Q: What does PBEsol give for Ga2Sb4N3P3 (P3m1)?
A: The volume is 19.8 Å³ per atom.

Task: estimate the LAK result for rhombohedral Al$_{4}$As$_{3}$Sb (R3m) (uniaxially strained by +2% along [0001]).
Answer: hole mass (harmonic mean over directions) 0.277 m_e, energy relative to the unstrained cell 4.062 meV/atom and uniaxial stress, positive in tension 2.571 GPa

Q: What does LDA give for hexagonal NaInAsH (P6$_{3}$mc) (remark: without LO-TO splitting)?
A: The top optical phonon is 1495 cm⁻¹.

Task: estimate the r2SCAN result for tetragonal Ag$_{4}$Mg$_{5}$Tl (P4/mmm) (lattice parameters set to Ag$_{4}$Mg$_{5}$Al values).
Answer: density of states within about 0.2 eV of the Fermi level 0.257 states/eV per atom